Simulation summary

According to PBEsol, Mo2W2Pd7Pt (space group Pmm2) has a cell volume per atom of 15 Å3/atom.